α-cristobalite SiO2(101) with a single-silanol density of 4.9 nm⁻², band of the Si-O stretch of OH bonded to Si (mixed with the bend of OH bonded to Si; motion of the slab's own bonds; the lower in wavenumber of 2 such; 2 modes per cell) at the reacting site before the step O-SiMe3* + SiH(NMe2)3 → O-SiH(NMe2)2* + SiMe3(NMe2) (earlier: SiMe3(NMe2) binds at O-H and loses NMe2 as HNMe2), 1.6 nm² supercell by PBEsol (remark: such values missed their lab check in r2SCAN+rVV10) -> intensity-weighted mean harmonic frequency 884 1/cm